wurtzite GaAs (space group P63mc) | rSCAN | theoretical smallest direct gap: 0.916 eV; vs experiment: GaAs (F-43m): band gap 1.42 eV (298 K, direct)
Al2CTe (space group R3m) | PET-OMat-S (machine-learned potential) (remark: without LO-TO splitting) | top zone-centre optical mode: 672 cm-1